We ran ωB97X-D3(BJ) on the gas-phase ligand exchange Ir(Me-amd)(CO)2 + Zn(C2H5)2 → Ir(C2H5)(CO)2 + Zn(Me-amd)(C2H5) (Me-amd: N,N'-dimethylacetamidinate) and found that its Ir-N distance (reacting bond in the first reactant) is 2.08 Å, its Ir-N Mayer bond order (reacting bond in the first reactant) is 1.02, its Hirshfeld charge on the Ir in the first reactant is 0.06 e, its Zn-C distance (reacting bond in the second reactant) is 1.96 Å, its Zn-C Mayer bond order (reacting bond in the second reactant) is 0.97 and its Hirshfeld charge on the Zn in the second reactant is 0.48 e. We ran r2SCAN meta-GGA on a Ge dangling bond (backed by two Si and one Ge) with added OH near the interface of SiO2 on relaxed Si0.25Ge0.75(001) (0.9 Å into the Si0.25Ge0.75 from interface 1) (remark: one site in one model; one charge is only metastable; a lower structure may be missing; the passivant also bonds to other atoms; its rebonding leaves an atom further out short of a bond; the same calculation in HSE06 missed its lab check) and found that its transition level above valence band of Si0.25Ge0.75 (+1/0) is -0.83 eV. We ran PBEsol on HSE06 geometries on Co in an interstitial position in diamond cubic elemental silicon (space group Fd-3m, No. 227) (charge 0, spin 1/2, about D3d symmetry, nucleus: Si with 4 Si at 2.36 Å, 5.88 Å from the atom with the most spin, mean of 2 alike) (remark: not HSE06's ground state; another electronic state than HSE06's; not a gapped ground state in this method; the isotropic part lacks core polarization) and found that its isotropic ²⁹Si hyperfine coupling a is 7.00 MHz and its axial ²⁹Si hyperfine coupling b (A∥ = a + 2b) is 0.21 MHz. We ran HSE06 hybrid DFT on Er on Pb's site in PbZrO3 (space group Pbam) (on the 4h site with 8 O neighbours at a mean 2.73 Å) (remark: this method missed its lab check) and found that its lowest stable charge is -1 e.